clean C54-TiSi2(001), surface Ti atom (bonded to 8 Si, and to Cl of the adsorbate; 0.1 Å above the adsorbate-free surface's top heavy atom; one of 4 alike) beside reacted GeCl4 (split into Ge (on Si) and 4 × Cl (on Ti)), θ = 0.64 nm⁻²
functional: PBEsol ΔSCF on r2SCAN+rVV10 geometries
remark: its lab check passed, but had no case like this; the thin slab distorts; the surface is metastable, as it has a lower form; its calibration, in a metal, may not carry over; other products may be lower
Ti 2p3/2 core-level binding energy (CLBE, Fermi-level reference, aligned to one measured peak): 454.17 eV

rearranged form of fluorinated α-Al2O3(1-102), with terminal F and bridging F, after adsorbing 3.3 HF per nm², 1.22 nm² slab cell
functional: HSE06//r2SCAN+rVV10
remark: a rebuilt layer, which a real surface needn't reach
valence band maximum of the slab's upper half relative to vacuum: -10.05 eV
conduction band minimum of the slab's upper half relative to vacuum: -2.41 eV

splitting of Ni(PF3)4* into Ni(PF3)3* and PF3* on the Ni2Al3(10-11) surface with aluminum as the outermost layer
functional: harmonic transition-state theory on r2SCAN+rVV10//rev-vdW-DF2
remark: the same calculation in rev-vdW-DF2 missed its lab check on barriers; only an estimate, as no saddle converged
lg(k_fwd/s⁻¹) at 200 °C: 3.2
lg(k_fwd/s⁻¹) at 300 °C: 4.9
lg(k_fwd/s⁻¹) at 400 °C: 6.1
log10 of the reaction probability per incident gas molecule at 300 °C: -7.4

monoclinic HfO2(-111), initially bare, with 0.8 HF per nm² added, recoil ejection of Hf from the surface, outward normal kick, Hf site with 6 Hf-O and 1 Hf-F bonds to the surface, 1.71 Å down from the uppermost atom, 1.31 nm² surface cell at 0 K
functional: r2SCAN+rVV10 on r2SCAN geometries
remark: not checked against measurements
neutral Hf removal energy at frozen geometry: 26.42 eV

oxygen-deficient In-doped rutile TiO2 (2 Ti-site In and 1 O vacancy in 24 f.u.), lowest in energy of the arrangements tried, relaxed to σ_ij = 0, P1 space group, indexed on the ideal rutile cell with a ≤ b
functional: PBEsol
remark: not checked against measurements; the rutile cell can't hold a distortion that may lower it; the cell is polar, so this may be a frozen ferroelectric's response; undoped rutile TiO2 comes out much too soft; includes local shifts around the defects
ionic polarization calculated from formal charges: 3.0 μC/cm²

SiMe3(NHSiMe3) adsorbed on hydroxylated bixbyite In2O3(111), with 3.4 bridging OH per nm², associative (non-dissociative) adsorption at 0.56 nm⁻²
functional: r2SCAN+rVV10
Bader charge on the adsorbate (net, positive for electron loss): -0.02 e
adsorption-induced vacuum level shift: 0.15 eV

heavily germanium-doped InN (P63mc, 6.25% of the indium replaced, 2.0×10²¹ dopant atoms/cm³), neutral dopants on a regular lattice, r2SCAN cell of the dopant-free crystal, SOC off
functional: TASK on r2SCAN geometries
remark: not checked against measurements
Fermi level relative to the conduction band minimum of the undoped host at the same electron concentration with a jellium background: 2.095 eV

SiCl3OH* dissociating to SiCl3* + OH* on Mo/Si-terminated tetragonal MoSi2 (110)
functional: rev-vdW-DF2
remark: this method missed its lab check
E_TS − E_IS, with the adsorbed reactant as initial state: 0.97 eV
E_a,app (from the gas-phase reactant): -0.77 eV

A-lanthanum sesquioxide, Fe_La, charge +2, spin 7/2, about Cs symmetry, nucleus: O with 1 Fe at 1.91 Å and 3 La at 2.48 to 2.62 Å, 1.91 Å from the atom with the most spin, mean of 2 alike
functional: HSE06
local p-channel spin population (PAW-sphere projection): 0.152 electrons

monoclinic ZrO2 (P21/c), Nb on Zr's site next to interstitial F, charge -2, spin 1, about C1 symmetry, nucleus: Zr with 7 O at 2.08 to 2.25 Å, 3.51 Å from the atom with the most spin
functional: HSE06
remark: not checked against measurements
⁹¹Zr quadrupole coupling constant C_Q: -17.2 MHz
electric field gradient asymmetry parameter: 0.73

indium gallium zinc oxide (InGaZnO4) (#10), V_In–N_O, Ga and Zn ordered in rows, charge -1, spin 1/2, on the In site with 6 O at a mean 2.19 Å and the O site with 1 Ga and 3 In at a mean 2.15 Å, about C1 symmetry, nucleus: In with 5 O at 2.10 to 2.27 Å and 1 N at 2.23 Å, 2.23 Å from the atom with the most spin
functional: HSE06
remark: this charge is never the stable one
C_Q(¹¹⁵In): -90.8 MHz
electric field gradient asymmetry parameter: 0.77
N↑ − N↓ in the atom's Voronoi cell: -0.002 electrons
N_s↑ − N_s↓ in the atom's PAW sphere: -0.005 electrons
local p-channel spin population (PAW-sphere projection): -0.003 electrons
d contribution to the site's PAW-sphere spin magnetisation: 0.002 electrons

adsorbate-free W2N(001) (tetragonal, β-Mo2N prototype), ordered monolayer of the carboxylic acid C5H10O2 (R-COOH → RCOO* + ½ H2, R = butyl), 5.46 molecules/nm², 1 per cell
functional: rev-vdW-DF2
remark: not checked against measurements
bare-substrate work function: 4.23 eV